{"formula": "(10-14) NiCl₂ with one additional NiCl₂ unit", "case": "added Ni atom (originally bonded to 4 Cl) carrying 1 PEt3, surface area of 1.44 nm² per cell", "xc": "r2SCAN+rVV10", "remark": "another spin state is close in energy", "atoms-in-molecules (AIM) Bader charge of Ni [e]": 0.90, "Σq_Bader over the ligands [e]": 0.38, "Ni atom outward displacement [angstrom]": 0.76, "minimum bond length of the Ni atom to the surface [angstrom]": 2.21, "no. of Ni-surface bonds left": 3}